When Hf(C) in β-SiC (q = +2, Hf displaced from the lattice site on relaxation, similar to a vacancy–interstitial complex, without phonon–carrier scattering) is calculated with PBEsol (partly with r2SCAN force constants) + T-matrix and Boltzmann transport (remark: the same calculation in r2SCAN missed its lab check on dopants that give free carriers; the defect's scattering is probably a little low; may not be converged in the phonon mesh; from a small supercell, whose images affect the defect strongly), the lattice thermal conductivity (LTC) with 1 × 10^17 defects/cm^3 at T = 300 K is 474 W/mK, the lattice thermal conductivity at 300 K for a defect concentration of 1 × 10¹⁸ cm⁻³ is 425 W/mK, the kL (300 K, defect conc. 1e19 cm⁻³) is 281 W/mK and the 300 K lattice thermal conductivity at a defect density of 1E20 cm-3 is 107 W/mK.